DFT results

carbon in Fd-3m, No. 227, N-Al pair (N_C–Al_C), Cs geometry, charge q = -1
functional: HSE06 at r2SCAN's lattice
mean distance from N to 2 C neighbours (for the defect's N): 1.410 Å